First-principles data

Within WC, rubidium cadmium trifluoride (space group Pm$\bar{3}$m, #221) (-2.25% (110) biaxial strain) is found to have an electron band mass of 0.42 m_0.
Within GGA-PBEsol, Lu$_{2}$CoAl$_{8}$ (space group P4/mmm, #123) (under 12 GPa) is found to have a density of states within about 0.4 eV of the Fermi energy of 0.289 states/eV per atom.
SiGe (space group P$\bar{3}$m1, #164) (+2.4% (0001) biaxial strain) was studied in GFN1-xTB (tight binding), where its strain energy equals 12.86 meV/atom and its mean in-plane stress (negative in compression) equals 3.545 GPa.
Within PET-MAD-S 1.6 (machine-learned potential), HgZnSeTe (space group P3m1, #156) is found to have an E$_{form}$ of -0.45 eV/atom.
Nb2Se5 (space group I4/mmm) (at 6 GPa) was studied in GFN1-xTB (tight binding), where its mean atomic volume equals 23.3 A^3/atom.
CdZnSeTe (space group R3m, #160) (-3.6% equibiaxial strain in (10$\bar{1}$0), other strain components zero) was studied in GGA-PBE (remark: without LO-TO splitting), where its highest Γ-point phonon frequency equals 221 1/cm.
A sheet of WMoSe4 (-2% biaxial strain in its plane) was studied in HSE06 hybrid DFT, where its calculated E$_{g}$ (direct) equals 2.057 eV.
marcasite-type RuSb2 (space group Pnnm) (+2.4% biaxial strain in the (001) plane, other dimensions held) was studied in vdW-DF-C09 (remark: without LO-TO splitting), where its highest Γ-point phonon frequency equals 223 1/cm.